r2SCAN+rVV10 predicts that tetrakis(ethylmethylamido)hafnium adsorbed on NH-terminated TiN(111) (a full NH monolayer on the sites of the next N layer) (1.47 nm² cell) has a change in the cell's dipole moment on adsorption (positive if its positive end points outward) of -0.02 e Å, an adsorption-induced work function change of 0.03 eV, an adsorption-energy ZPE correction of 0.04 eV and a harmonic ΔS of adsorption at 250 °C and 1 bar of -229 J/(mol K).